Calculated properties

Task: estimate the hybrid DFT (HSE06) result for GaAl₂B₂As₅ (R3m).
Answer: formation energy -0.2 eV/atom

Task: estimate the MS-B86bl result for IrPtSn₄ (P4/mmm).
Answer: formation energy -0.4 eV/atom

Task: estimate the hybrid DFT (HSE06) result for Li₂GeSe₃ (Imm2).
Answer: formation energy -0.9 eV/atom

Q: What does hybrid DFT (HSE06) give for Zn₉AlGa₂ (P1̄)?
A: The formation energy is 0.0 eV/atom.

Task: estimate the MACE-MPA-0 (machine-learned potential) result for Na₂CdSnSeS₃ (P1).
Answer: formation energy -0.8 eV/atom

Q: What does DFT (r2SCAN) give for RbHCl₂ (I4/mcm)?
A: The formation energy is -1.5 eV/atom.

Q: What does TM give for InGa2AlO6 (R-3) (remark: doubtful: it includes the strain energy of another functional's geometry)?
A: The formation energy is -2.1 eV/atom.

Task: estimate the WC result for Zn₃Ge (Pm3̄m).
Answer: formation energy 0.1 eV/atom

Task: estimate the DFT (PBEsol) result for HfAsN (P4/nmm).
Answer: formation energy -1.1 eV/atom

Task: estimate the vdW-DF-cx result for YAuS₂ (P2/m) (remark: doubtful: it includes the strain energy of another functional's geometry).
Answer: formation energy -1.3 eV/atom

Q: What does SCAN give for Cs2PbCl5Br (I4mm)?
A: The formation energy is -1.6 eV/atom.

Q: What does DFT (r2SCAN) give for YAlPAs (Cc)?
A: The formation energy is -1.0 eV/atom.

Task: estimate the rSCAN result for TiAlB4 (P6/mmm) (1 + 1 superlattice).
Answer: formation energy -0.5 eV/atom

Task: estimate the WC result for MgMnNi₄Au₂N₂ (I4/mmm) (remark: not the ground state; doubtful: it includes the strain energy of another functional's geometry).
Answer: formation energy -0.2 eV/atom

Task: estimate the hybrid DFT (HSE06) result for Sc₂Hf₃N₄ (P3̄m1) (remark: doubtful: it includes the strain energy of another functional's geometry).
Answer: formation energy -1.8 eV/atom

Q: What does rVV10 give for Y₂AlInCl₈ (P1̄)?
A: The formation energy is -1.9 eV/atom.

Q: What does r²SCAN+SOC give for SnPb₅Si₂ (I4̄) (remark: doubtful: it includes the strain energy of another functional's geometry)?
A: The formation energy is 0.3 eV/atom.

Task: estimate the DFT (r2SCAN) result for SnTiO₃ (P2₁/m).
Answer: formation energy -2.5 eV/atom

Task: estimate the HSE06+D3(BJ) result for LuGeTe₃ (P3̄1m).
Answer: formation energy -0.8 eV/atom

Task: estimate the hybrid DFT (HSE06) result for Ag₂TiSeTe₂ (Cmc2₁).
Answer: formation energy -0.5 eV/atom

Q: What does DFT (LDA) give for Ca3AuN (Pm-3m)?
A: The formation energy is -0.9 eV/atom.

Task: estimate the hybrid DFT (HSE06) result for MnOsSi₄ (P4/mmm).
Answer: formation energy 0.0 eV/atom

Q: What does DFT (r2SCAN) give for Mg2HgZnSe4 (R3m)?
A: The formation energy is -1.0 eV/atom.

Q: What does hybrid DFT (HSE06) give for CoPt₅ (P4/mmm)?
A: The formation energy is -0.2 eV/atom.

Q: What does DFT (LDA) give for Hf₃S₅Te (P31m)?
A: The formation energy is -1.5 eV/atom.

Task: estimate the PET-OMAD-S (machine-learned potential) result for Sr2AuBi (Fm-3m).
Answer: formation energy -0.8 eV/atom

Task: estimate the hybrid DFT (HSE06) result for Ti₄IrZn (P4/mmm).
Answer: formation energy -0.5 eV/atom

Task: estimate the PET-OMat-S (machine-learned potential) result for Sr₂Au₂PAs (P6̄m2).
Answer: formation energy -0.9 eV/atom

Task: estimate the PET-MAD-S 1.6 (machine-learned potential) result for GaB₄N₄P (R3m).
Answer: formation energy -0.6 eV/atom

Q: What does GAM give for SrZnPt₂Sn (I4̄m2)?
A: The formation energy is -0.4 eV/atom.

Q: What does BEEF-vdW give for HfZrNbTe6 (P3m1)?
A: The formation energy is -0.7 eV/atom.

Task: estimate the r²SCAN+D3(BJ) result for YNbO4 (P2/c).
Answer: formation energy -3.5 eV/atom